Simulation summary

Those unreacted O-H bonds that were held in place (1 per cell) around the step O-H* + O-AlMe2* → (O)2AlMe* + CH4 (earlier: AlMe3 monomer binds at O-H and loses Me as CH4) on OH-terminated amorphous InGaZnO₄ (6.9 OH nm⁻²) (cell area 1.2 nm²) was studied in finite-field PBEsol (remark: not checked against measurements; one small patch, and a learned potential made the glass; another conformer than in r2SCAN+rVV10; each bond is taken as a local mode), where its total stretching-mode intensity I_IR before the reaction step (surface-normal field) equals 16 km/mol.
Those unreacted O-H bonds that were held in place (3 per cell) around the step O-SiMe3* + AlMe3 → O-AlMe2* + SiMe4 (earlier: SiMe3(NMe2) binds at O-H and loses NMe2 as HNMe2) on α-cristobalite SiO₂(101) surface with 4.9 single silanol groups per nm² (cell area 1.6 nm²) was studied in finite-field PBEsol (remark: not checked against measurements; the product may have lower forms; each bond is taken as a local mode), where its total infrared stretching intensity after the reaction step, polarised perpendicular to the surface equals 27 km/mol.
Those unreacted Ge-H bonds that were held in place (3 per cell) around the step Si-H* + HfCl4 → Si-HfCl3* + HCl on (2×1)-reconstructed Si₀.₅Ge₀.₅(100) surface with each dimer atom capped by a single H (cell area 1.2 nm²) was studied in finite-field PBEsol (remark: not checked against measurements; one random arrangement of the alloy; each bond is taken as a local mode), where its total stretching-mode intensity I_IR before the reaction step (surface-normal field) equals 76 km/mol.
Within finite-field PBEsol, those unreacted Si-H bonds that were held in place (3 per cell) around the step Si-H* + Ir(acac)3 → Si-Ir(acac)2* + Hacac on H-terminated Si(100)-(2×1) (one H per dimer atom) (cell area 1.2 nm²) (remark: not checked against measurements; the product may have lower forms; each bond is taken as a local mode) is found to have a total infrared stretching intensity after the reaction step, polarised perpendicular to the surface of 28 km/mol.